Simulation summary

r2SCAN predicts that an O atom (bonded to 1 In, 1 Ga and 1 Zn; 3.68 Å from the defect) at interstitial H (charge -1; as a hydroxyl; nearest metals Zn at 2.5 Å, Ga at 2.5 Å, Ga at 2.6 Å, Zn at 2.9 Å and Ga at 3.1 Å) in amorphous In-Ga-Zn-O (In:Ga:Zn = 1:2:1) (remark: not checked against measurements; a learned potential made the glass; it may ionize in a larger cell; metals trap two of the electrons, and in HSE06 such forms are almost never as stable as charge +1; includes a lasting rearrangement of the glass; without the cell's charged background, about 0.2 eV higher per unit of positive charge; with the core hole its sign may differ) has an initial-state O 1s core-level binding energy shift relative to the O average in the defect-free film of -0.12 eV and a defect-induced initial-state shift in the O 1s binding energy of the same atom of -0.18 eV.